DFT results

We ran HSE06 on the point defect Ag_In in bixbyite indium sesquioxide [Ia-3] (charge +1, spin 1/2, on the In site with 6 O at a mean 2.18 Å, about Ci symmetry, nucleus: In with 6 O at 2.13 to 2.22 Å, 3.87 Å from the atom with the most spin, mean of 2 alike) (remark: the isotropic part lacks core polarization) and found that its indium-115 isotropic HFC constant is -56.8 MHz and its axial hyperfine parameter b for indium-115 (with A∥ = a + 2b) is 2.14 MHz.